{"formula": "SmCoH6", "sg": "#166", "xc": "r2SCAN", "electron mass (in the ab plane) [m_e]": 0.66, "electron mass (along c) [m_e]": 0.69}
{"formula": "KAlSn2F8", "sg": "P-1", "xc": "r2SCAN", "electron mass (at 16° from c) [m_e]": 0.68, "electron mass (at 23° from a) [m_e]": 1.4, "electron mass (at 8° from the normal to the ac plane) [m_e]": 2.1}
{"formula": "InI2Br", "sg": "#1", "xc": "r2SCAN+rVV10", "electron mass (at 18° from a) [m_e]": 0.76, "electron mass (at 16° from [01−1]) [m_e]": 1.4, "electron mass (at 9° from [111]) [m_e]": 2.2}
{"formula": "BaMn2Fe4O11", "sg": "#9", "xc": "r2SCAN+U", "electron mass (along b) [m_e]": 3.7, "electron mass (at 12° from a) [m_e]": 5.0, "electron mass (at 12° from the normal to the ab plane) [m_e]": 22}